Computed values

- α-cristobalite SiO2(101) with 4.9 Si-CH3 per nm², N atom (in F2N; bonded to 2 F, and to C of the surface) of reacted NF3 (split into CH3F2N (with CH3 from the slab, with no bond to the surface) and F (on Si)), coverage 0.61 per nm²: HSE06 ΔSCF on r2SCAN+rVV10 geometries (remark: its lab check passed, but had no case like this; other products may be lower; less sure, as electrons probably drifted into a level that the hole pulls down) N 1s core-level binding energy (CLBE, from the surface's pre-adsorption vacuum level, aligned to one measured peak) 409.49 eV